DFT results

Calculations on a defect pair of a native O interstitial and a Ti atom occupying an In lattice site in c-indium oxide (+1 charge state, on the indium site with 6 oxygen neighbors between 2.13 and 2.23 Å) with r2SCAN meta-GGA yield a Bader effective charge of an individual In atom at a distance of 3.0 Å from the defect center of 1.94 e, a Bader effective charge of an individual In atom at a distance of 3.2 Å from the defect center of 1.95 e, a mean Bader charge on 2 In atoms at 3.4 Å from the defect centre of 1.94 e, a Bader effective charge of an individual O atom at a distance of 3.5 Å from the defect center of -1.28 e, a mean Bader charge on 2 O atoms at 3.6 Å from the defect centre of -1.27 e and a Bader effective charge of an individual In atom at a distance of 3.6 Å from the defect center of 1.94 e. With r2SCAN meta-GGA, we obtain for interstitial In in amorphous La2O3 (q = +2, average of the lowest-energy sites of the cells) (remark: a learned potential made the glass; an electronic state is unsure) an atoms-in-molecules (AIM) charge on In of 1.16 e and a net spin moment of 1 Bohr magnetons. With r2SCAN meta-GGA, we obtain for interstitial In diffusion in dinickel silicide (Ni2Si) (#62) (lattice parameters b < a < c) a net Bader charge of the In atom in the transition state of 0.48 e, a μ(In) at the transition state of 0 Bohr magnetons, a V_rel (saddle point) of 32.7 Å^3, a closest In-Ni contact in the saddle-point configuration of 2.35 angstrom and a closest In-Si contact in the saddle-point configuration of 2.49 angstrom. Calculations on a defect pair of a P antisite on the In site and a C atom occupying a P lattice site in ZB indium phosphide (charge -1, atom: In with 1 C at 2.32 Å and 3 P at 2.58 to 2.59 Å, 2.3 Å from the defect) with r2SCAN meta-GGA yield a ground-state q_Bader(In) of 0.90 e and an In Bader charge variation ΔQ with respect to the perfect lattice of 0.08 e. With r2SCAN meta-GGA, we obtain for Zn on Ga's site next to a vacancy of As in CuAu-I ordered InGaAs2 (P-4m2) (In and Ga in alternate (001) planes (the real alloy is mostly random), charge 0, atom: In with 3 As at 2.69 to 2.75 Å and 1 In at 3.03 Å, 2.1 Å from the defect) (remark: the vacancy's electrons may be shared out unevenly) a ground-state q_Bader(In) of 0.50 e and an In Bader charge variation ΔQ with respect to the perfect lattice of -0.21 e. Calculations on interstitial In diffusion in ditungsten carbide (W2C) (#162) with r2SCAN meta-GGA yield a Bader charge of In in the lowest-energy configuration of 0.36 e, a local magnetic moment on In in the most stable configuration of 0 Bohr magnetons, a defect-induced volume change upon relaxation, lowest-energy state of 18.7 Å^3, a minimum In-C distance in the ground state of 2.34 angstrom and a minimum In-W distance in the ground state of 2.56 angstrom. Calculations on In on Hf's site next to Mg on Hf's site in monoclinic HfO2 (P21/c) (charge -1, atom: In with 6 O at 2.09 to 2.32 Å, part of the defect) with r2SCAN meta-GGA yield a ground-state q_Bader(In) of 1.97 e. Calculations on In on W's site in amorphous W39Si23N38 (mean over sites) with r2SCAN meta-GGA (remark: a learned potential made the glass) yield an atoms-in-molecules (AIM) charge on In of 0.69 e, a V_B(In) of 15.9 Å^3, a μ(In) of 0 Bohr magnetons and a minimum interatomic distance to In of 2.28 angstrom. With r2SCAN meta-GGA, we obtain for interstitial In in amorphous TaC (relaxed from the largest voids, site-averaged) (remark: a learned potential made the glass) a q_Bader(In) at the lowest-barrier saddle point of 0.42 e, a Bader volume of In at the saddle point of the lowest-barrier hop of 17.8 Å^3, an atomic magnetic moment of In at the saddle of the minimum-barrier hop of 0 Bohr magnetons and a shortest interatomic distance to In at the saddle point of the minimum-barrier jump of 2.18 angstrom.